HSE06 predicts that Ga-site Si (Si_Ga) (14-fold site) in cubic Ga3CoSc [#221] (site fraction 1/18) has a density of states within about 0.4 eV of the Fermi level of 0.324 states/eV per atom. r²SCAN+D3(BJ) gives Se-site C (C_Se) (3-fold site) in laitakarite (Bi4Se3) (site fraction 1/12) a net spin moment of the cell of 0.000 μB and a largest spin moment on one atom of 0.000 μB. PBEsol predicts that a neutral Na vacancy defect (v_Na) (8-fold site) in orthorhombic PtNa2Te2 [#36] (supercell size: 30 atoms) has a computed widest gap near the Fermi level of 0.648 eV and a computed gap between filled and empty levels of 0.000 eV. MACE-MPA-0 (machine-learned potential) predicts that tetragonal Ga3Mn [#136] has a lowest optical phonon at the zone centre (negative if imaginary) of 48.53 cm⁻¹. HSE06 predicts that AgCuTl2Cl6 [I4/mmm] has a density of states within about 0.4 eV of the Fermi level of 0.201 states/eV per atom. r²SCAN gives the monoclinic InCd2CuSe4 (010) surface [#8] (d_slab = 10.5 Å) a mean distance to the nearest neighbour of 2.499 Å, a distance between the film's outermost nuclei of 9.078 Å and a shortest distance between two atoms of 2.349 Å. HSE06 gives monoclinic LuY3Si4 [#8] a volume of 21.3 Å³/atom. PBEsol gives tetragonal IrFe7 [#139] a lattice constant a of 4.020 Å and a lattice constant c of 11.44 Å.